ThN2 (thorium dinitride) in I4/mmm, No. 139 by r2SCAN → volume 13 Å³ per atom
ordered Ge0.5Si0.5O2 in P2/c, No. 13, temperature: 300, bands: hse06, carriers: electrons, doping: 19 by derived from HSE06 and from r²SCAN's bands fitted to HSE06's (with spin-orbit coupling) → calculated band gap with spin-orbit coupling 5.47 eV
Cu9Sc5Se12 in Cm, No. 8, temperature: 300 by r²SCAN+rVV10 → lattice thermal conductivity along c at 300 K by the Boltzmann equation in r2SCAN 0.89 W/(m K)
Ac2MgO4 in I4/mmm, No. 139 by r2SCAN → magnetic moment 0.0 μB per atom
RbNaSn2Sb2 in P3m1, No. 156 by r²SCAN+rVV10 → density 4.72 g/cm³, energy above competing phases 2 meV/atom, cohesive energy 2.78 eV/atom
SnBiPSe in R3m, No. 160 by r2SCAN → formation energy -0.2 eV per atom
WTc2H in Immm, No. 71, (013)-oriented surface by r²SCAN+rVV10 → work function 5.0 eV
KNaGdScS4 in P21/m, No. 11 by r²SCAN with the gap of HSE06, with independent particles → film's extinction coefficient k at 193 nm 1.15, film's refractive index n at 193 nm 2.23
HfMo2O8 (hafnium molybdate) in P-3m1, No. 164 by r2SCAN → electronic permittivity by r2SCAN 3.53
K2TlW2Mo2O12 in P-4m2, No. 115 by r2SCAN → density 7.20 g/cm³, energy above competing phases 69 meV/atom, cohesive energy 5.55 eV/atom, states at Fermi level 0.20 per eV per atom
SrNd2B15H2 in P4/mmm, No. 123 by r2SCAN → contrast of the reflectance between polarisations at 633 nm 3 points, mean ε2 of the transitions between bands from 800 to 2500 nm 12.8, mean absorption of a small sphere in water from 700 to 1350 nm 28.3 μm² per μm³, mean absorption of a small sphere in water from 400 to 700 nm 7.0 μm² per μm³
InSn2Cl5 in I4/mcm, No. 140 by r²SCAN+rVV10 → density 4.07 g/cm³, energy above competing phases 21 meV/atom, cohesive energy 3.18 eV/atom
ordered Cu2Te2.5Se0.5 in Pmmn, No. 59, (021)-oriented surface by r2SCAN → surface energy 0.3 J/m²
RaNiO3 in P63/mmc, No. 194 by HSE06 → formation energy -1.7 eV per atom
CrNbO4 (chromium niobate) in P2/c, No. 13 by HSE06, on the structure from r²SCAN+U → electronic permittivity 5.41
WMoTe2S2 in Pmn21, No. 31 by r²SCAN+rVV10 → volume 23 Å³ per atom
Na2InGaGe4 in Cc, No. 9, temperature: 600, bands: hse06, doping: 19 by Boltzmann transport at a constant relaxation time (r²SCAN's bands fitted to HSE06's, with spin-orbit coupling) → Seebeck coefficient with 10¹⁹ electrons per cm³ at 600 K from the bands alone -424 μV/K, conductivity mass with 10¹⁹ electrons per cm³ at 600 K 0.40 mₑ, complexity factor with 10¹⁹ electrons per cm³ at 600 K 6.2, peak power factor with electrons at 600 K for 10 fs 47.2 μW/(cm K²), peak power factor with electrons at 600 K for 10 fs along the best axis 54.8 μW/(cm K²), ratio of the best axis's peak power factor with electrons at 600 K to the worst axis's at that doping 1.6
Tl2CuCdScTe4 in P3m1, No. 156, temperature: 600, bands: hse06, carriers: holes, doping: 19 by perturbation theory (r²SCAN) → electronic permittivity, as AMSET was given it 10.3
Sr4Ga8Ge15 in R3, No. 146 by r²SCAN+rVV10 → bulk modulus 60 GPa; vs lab value: Sr4Ga8Ge15 (clathrate, Pm-3n): bulk modulus 64 GPa (298 K, RM)
ordered Mg0.5Cd0.5Sb in P21/c, No. 14, temperature: 600, bands: hse06, carriers: electrons, doping: 19 by strained cells' levels (r²SCAN, without spin-orbit coupling) → electrons' deformation potential 0.9 eV
weberite-type Ba2U2O7 by r²SCAN+U → shear modulus 54 GPa, Young's modulus 138 GPa
BiGa2O4 in I41/amd by r2SCAN → formation energy -1.7 eV per atom
ZnGa2SnN4 in I-42m by r2SCAN → bulk modulus 173 GPa
Ti6C5 in C2/m, No. 12 by r2SCAN → volume 11 Å³ per atom
TbBeGe in P63/mmc, No. 194 by r2SCAN → shear modulus 85 GPa, Young's modulus 198 GPa
Rb2LiHgF6 in Fm-3m, No. 225 by G0W0 from r²SCAN → narrowing of the bands at the Fermi level by G0W0 from r2SCAN -6 %, occupied bandwidth by G0W0 from r2SCAN 3.81 eV, quasiparticle weight Z at the Fermi level by G0W0 from r2SCAN 0.33
SrWO2N in Pmma, (001) surface by r2SCAN → surface energy 3.7 J/m²
Cu2Mg2Hg3CdGa2Te10 in C2, No. 5, (130)-oriented surface by r²SCAN+rVV10 (remark: perhaps lowered by a distortion) → surface energy 0.5 J/m²
Ca2AgO3 in P-1 by HSE06 → calculated band gap 1.2 eV
PbSe4 in P21 by r²SCAN+rVV10 → bulk modulus 22 GPa
GaAlTeO6 in P42nm, No. 102 by r2SCAN → volume 10 Å³ per atom
NaCu3Hf2O6 in P63/mcm, No. 193 by r²SCAN+U → bulk modulus 105 GPa